compound, space group, case, theory, calculated band gap [eV]
V2Pd2C, "R-3m, rhombohedral", "(10-11) slab, 9.8 Å thick film", HSE06, 0.00